Simulation summary

According to r²SCAN, Pb1 S3 Sn1 (P2₁/m, monoclinic) has a magnetic moment per atom of 0.0 μB per atom. At the r²SCAN level, Al5 Ba4 Si3 (P6̄m2, hexagonal) shows a magnetic moment per atom of 0.0 μB per atom. According to r2SCANh, monoclinic double perovskite Sr₂CaMoO₆ has a ΔE_f of -2.9 eV/atom. According to r2SCAN+rVV10, Ce1 I6 Rb2 (P3̄m1, trigonal) has a D_calc of 4.49 g/cm³, an energy relative to competing phases of 46 meV/atom and an E_coh of 3.13 eV/atom.